DFT results

Task: estimate the r2SCAN result for a (102) slab of SrPt2Ge2 (I4/mmm).
Answer: surface energy per unit area 0.81 J/m2

Q: What does r2SCAN give for a (10-10) slab of LaAlF6 (R-3m)?
A: The surface energy per unit area is 0.59 J/m2.

Task: estimate the r2SCAN result for a (103) slab of MgBeSi2As4 (I-4) (remark: may be polar).
Answer: surface energy per unit area 0.88 J/m2

Q: What does r2SCAN give for a (110) slab of SrLa2O4 (I-42d)?
A: The surface energy per unit area is 1.10 J/m2.

Q: What does r2SCAN give for a (10-10) slab of BaRh3Ge2 (P6/mmm)?
A: The surface energy per unit area is 1.42 J/m2.

Q: What does r²SCAN+rVV10 give for a (105) slab of Nd3Bi2O2 (I4/mmm)?
A: The surface energy per unit area is 0.80 J/m2.

Task: estimate the r2SCAN result for the (10-12) surface of V2WC3 (P63/mmc).
Answer: surface energy per unit area 3.19 J/m2

Task: estimate the r2SCAN result for the (110) surface of MnSiN2 (Pna21) (remark: may be polar).
Answer: surface energy per unit area 2.04 J/m2

Task: estimate the r²SCAN+rVV10 result for a (110) slab of Cs2RbBiTe3 (P213).
Answer: surface energy per unit area 0.23 J/m2

Task: estimate the r2SCAN result for the (001) surface of perovskite NaSbO3 (Pnma).
Answer: surface energy per unit area 1.39 J/m2

Q: What does r2SCAN give for the (21-31) surface of Y3ScO6 (R-3)?
A: The surface energy per unit area is 1.38 J/m2.

Q: What does r²SCAN+U give for a (001) slab of LiNiPO4 (Imma)?
A: The surface energy per unit area is 0.92 J/m2.

Task: estimate the r2SCAN result for a (111) slab of Cs2HgZn2GeTe6 (C2/c) (remark: perhaps lowered by a distortion).
Answer: surface energy per unit area 0.25 J/m2

Q: What does r2SCAN give for a (101) slab of Sc2SbO2 (I4/mmm)?
A: The surface energy per unit area is 0.74 J/m2.

Q: What does r²SCAN+rVV10 give for a (001) slab of KPb4LaSe6 (I41/amd)?
A: The surface energy per unit area is 0.44 J/m2.

Q: What does r2SCAN give for a (011) slab of Nd2Zn6PbGe2 (Amm2)?
A: The surface energy per unit area is 0.89 J/m2.